- Gd2MoRu3 (space group P6_3/mmc): r2SCAN V/N 18.3 A^3/atom
- Ag2MnO3 (space group R-3m): r2SCAN+U V/N 13.8 A^3/atom
- SrHgSn (space group P6_3mc): PBE V/N 29.9 A^3/atom
- Fe2CoPdN (space group P4/mmm): r2SCAN V/N 11.2 A^3/atom
- Ti2Ta5Ga3C4 (space group R-3m): r2SCAN V/N 13.7 A^3/atom
- AlBS3 (space group Cc): HSEsol V/N 16.6 A^3/atom
- KMgNiF6 (space group P42/mmc): r2SCAN+U V/N 13.2 A^3/atom
- SrCaSi2N4 (space group P2_1): r2SCAN V/N 13.3 A^3/atom